Calculations on a free-standing (100) film of 8 cation layers cut from tetragonal (P42/nmc) Hf0.5Zr0.5O2 (indexed on a 3.6 × 3.6 × 5.2 Å cell, Hf and Zr in alternate planes, with 1 × (O added as a peroxide) on each face per 37 Å² cell) with r²SCAN on r²SCAN+rVV10 geometries (remark: not checked against measurements; the bare film is only metastable; it may have no barrier to the lower form; only metastable) yield a chemisorption energy per O from O2 as a peroxo species on the bare film (negative when favoured) of 0.098 eV.
Calculations on a free-standing (100) film of 6 cation layers cut from non-polar orthorhombic (Pbcn) ZrO2 (indexed on a 5.0 × 5.6 × 5.2 Å cell, with 1 × (O replaced by NH) on each face per 29 Å² cell) with PBEsol on r²SCAN+rVV10 geometries (remark: not checked against measurements; the Pbcn crystal isn't quite a minimum; the bare film is only metastable; it may have no barrier to the lower form; only metastable) yield a ΔE_rxn of the bare slab with NH3, evolving H2O, per O exchanged for NH (negative if exothermic) of 0.801 eV.
With LDA on r²SCAN+rVV10 geometries, we obtain for a freestanding (011)-oriented HfO2 thin film 4 cation layers thick, cut from the ferroelectric orthorhombic Pca2_1 phase (polar axis [001], coverage of 3 H2O per 37 Å² on each face, with 1 H⁺ per 37 Å² shifted from the positive face to the negative face) (remark: not checked against measurements; the bare film is only metastable) a reaction energy ΔE_rxn for H2O uptake (per cell, bare-film reference, negative if downhill) of -11.693 eV.